First-principles data

1. 4H-silicon carbide, Co-on-C substitution, 4H, [Co_C(k)] = 1×10²⁰ cm⁻³, q = -1, Co atom relaxed off-site, akin to an interstitial–vacancy complex, electron–phonon scattering not included: HSE06 (partly with r2SCAN force constants) + T-matrix and Boltzmann transport (remark: the same calculation in r2SCAN missed its lab check on dopants that give free carriers; the defect's scattering is probably a little low; from a small supercell, whose images affect the defect strongly) avg. phonon-defect scattering rate (ΔIFC only, f = 2 THz) 0.68 ns⁻¹, avg. phonon-defect scattering rate (ΔIFC only, f = 3 THz) 4.5 ns⁻¹, avg. phonon-defect scattering rate (ΔIFC only, f = 4 THz) 22 ns⁻¹, avg. phonon-defect scattering rate (ΔIFC only, f = 6 THz) 150 ns⁻¹, avg. phonon-defect scattering rate (ΔIFC only, f = 8 THz) 160 ns⁻¹, avg. phonon-defect scattering rate (ΔIFC only, f = 12 THz) 160 ns⁻¹